r²SCAN predicts that the (100) surface of WAg [Cmme] (6.3 Å film) has a surface formation energy of 1.98 J/m2. LDA gives a (100)-oriented SrRh$_2$As$_2$ surface [I4/mmm] (4.0 Å film) (remark: doubtful: it includes the strain energy of another functional's geometry) a surface formation energy of 1.19 J/m2. r²SCAN predicts that a (10$\bar{1}$1)-oriented W$_7$Co$_6$ surface [R$\bar{3}$m] (12.2 Å film) has a surface formation energy of 3.57 J/m2. HSE gives a (010)-oriented BaCu$_2$Al surface [Pmmn] (6.9 Å film) (remark: doubtful: it includes the strain energy of another functional's geometry) a surface formation energy of 0.84 J/m2. GGA-PBEsol gives a (11$\bar{2}$0)-oriented Hf$_2$Ni$_3$CuAl$_2$ surface [P3m1] (4.1 Å film) a surface formation energy of 2.17 J/m2. PET-MAD-S 1.6 (machine-learned potential) predicts that a (100)-oriented Mg$_6$CuZn surface [I4/mmm] (11.0 Å film) has a surface formation energy of 0.86 J/m2. GGA-PBEsol gives a (11$\bar{2}$0)-oriented Mn$_4$AlC$_2$As surface [P$\bar{6}$m2] (7.3 Å film) a surface formation energy of 2.13 J/m2. WC gives a (11$\bar{2}$0)-oriented ordered Cd$_{0.4}$Zn$_{0.6}$Se surface [R3m] (8.2 Å film) (remark: doubtful: it includes the strain energy of another functional's geometry) a surface formation energy of 0.38 J/m2. HSE gives a (100)-oriented ordered PtGe$_{0.5}$Sn$_{0.5}$ surface [Pmmn] (6.0 Å film) (remark: doubtful: it includes the strain energy of another functional's geometry) a surface formation energy of 1.10 J/m2. r²SCAN gives a (11$\bar{2}$0)-oriented Ca$_2$MgO$_3$ surface [P$\bar{3}$m1] (4.9 Å film) a surface formation energy of 1.81 J/m2. r²SCAN predicts that a (10$\bar{1}$0)-oriented Co$_2$AuCuSn$_4$ surface [P$\bar{3}$m1] (10.5 Å film) has a surface formation energy of 1.09 J/m2. SOGGA gives a (11$\bar{2}$0)-oriented CuFeSb surface [R3m] (4.1 Å film) (remark: doubtful: it includes the strain energy of another functional's geometry) a surface formation energy of 1.38 J/m2. r²SCAN gives a (11$\bar{2}$0)-oriented Co$_2$BiO$_6$ surface [P$\bar{3}$1m] (4.9 Å film) a surface formation energy of 1.21 J/m2. MS-PBEl predicts that a (001)-oriented PtBiSe surface [P2$_1$3] (9.7 Å film) (remark: doubtful: it includes the strain energy of another functional's geometry) has a surface formation energy of 0.42 J/m2. GGA-PBEsol gives the (101) surface of Ti4MnBi2 [I4/mcm] (8.9 Å film) a surface formation energy of 1.67 J/m2. r2SCAN+SOC gives a (110)-oriented TaNb$_2$W$_3$ surface [P4/mmm] (9.1 Å film) a surface formation energy of 2.94 J/m2. HISS predicts that a (110)-oriented Ta$_3$Ag$_2$ surface [I4/mmm] (7.1 Å film) (remark: doubtful: it includes the strain energy of another functional's geometry) has a surface formation energy of 2.11 J/m2. r²SCAN gives a (010)-oriented Sn$_2$BiSbTe$_5$ surface [Cm] (12.4 Å film) a surface formation energy of 0.17 J/m2. PET-OMat-S (machine-learned potential) gives a (010)-oriented Zr$_2$Pt$_2$Ga surface [C2/c] (5.6 Å film) a surface formation energy of 1.49 J/m2. LDA predicts that the (001) surface of Ti5O2 [C2/c] (5.4 Å film) (remark: doubtful: it includes the strain energy of another functional's geometry) has a surface formation energy of 2.22 J/m2. vdW-DF3-opt2 gives a (10$\bar{1}$0)-oriented Ni$_3$Sn surface [P6$_3$/mmc] (13.6 Å film) (remark: doubtful: it includes the strain energy of another functional's geometry) a surface formation energy of 1.57 J/m2. HISS+SOC gives a (001)-oriented YAgSnTe$_3$ surface [P2$_1$/m] (9.4 Å film) (remark: doubtful: it includes the strain energy of another functional's geometry) a surface formation energy of 0.28 J/m2. HSE gives a (010)-oriented MgY$_3$Ir$_2$RhZn$_2$ surface [Amm2] (18.5 Å film) (remark: doubtful: it includes the strain energy of another functional's geometry) a surface formation energy of 1.43 J/m2. GGA-PBEsol predicts that the (110) surface of ZrNbMn2 [P4/mmm] (4.3 Å film) has a surface formation energy of 2.21 J/m2.